Computed values

- bixbyite In2O3 (Ia-3), Zr on In's site next to interstitial F, in its lowest form at each charge: hybrid DFT (HSE06) (remark: not checked against measurements) change in defect formation energy at -1.5% volumetric strain under hydrostatic deformation, charge state 0 88 meV, change in defect formation energy at +1.5% volumetric strain under hydrostatic deformation, charge state 0 -85 meV, change in defect formation energy at -2% biaxial strain in the (001) plane, most favorable orientation, charge state 0 137 meV, change in defect formation energy at +2% biaxial strain in the (001) plane, most favorable orientation, charge state 0 -104 meV, E_form(ε = -1%) − E_form(ε = 0), uniaxial σ ∥ [110], q = 0, lowest-energy orientation -2 meV, E_form(ε = +1%) − E_form(ε = 0), uniaxial σ ∥ [110], q = 0, lowest-energy orientation -42 meV
- amorphous In-Ga-Zn oxide (In:Ga:Zn = 1:4:1), O atom (neighbours Ga at 1.85 Å (which has 4 O), Ga at 1.95 Å (5 O), In at 2.10 Å (5 O); 2.66 Å from the defect) at an O vacancy (charge 0; the missing O was bonded to 3 In and 1 Ga; nearest metals Ga at 1.6 Å, In at 1.8 Å, In at 2.6 Å, In at 2.7 Å and Ga at 3.2 Å): HSE06 ΔSCF on r²SCAN geometries (remark: not checked against measurements; a learned potential made the glass) E_B(O 1s) − ⟨E_B(O 1s, defect-free film)⟩ 0.14 eV
- (001)-oriented diplatinum silicide surface (I4/mmm, tetragonal), slab thickness 17.9 Å, stepped cleavage surface, lateral cell dimensions 5.58 × 5.58 Å, Pt at depth 1.16 Å from the uppermost atom: DFT (r2SCAN) QTAIM atomic charge -0.84 e, nearest Pt–Si separation 2.332 Å
- initial complex formed between Ti(CH₃)Cl₃ and HCOOH in the gas phase before protolytic cleavage to Ti(HCOO)Cl₃ and CH₄, singlet spin state: ωB97M-V//ωB97X-D3(BJ) (remark: not checked against measurements) 298 K enthalpy referenced to the isolated reactants -41.2 kJ/mol